Simulation summary

monoclinic Ba₄SrAu₄ in No. 12 / r2SCAN meta-GGA / R(450 nm): 72 % / R(550 nm): 72 % / R(633 nm): 67 % / R(650 nm): 67 %
monoclinic ScGa₂Cl₅ in No. 15 / r²SCAN+rVV10 shifted to the HSE06 gap / long-wavelength refractive index: 2.10 / optical dielectric constant: 4.39 / real part of the complex refractive index at 589 nm: 2.19 / zero-frequency electronic birefringence Δn(0): 0.079 / Δn(589 nm): 0.107 / Vd: 14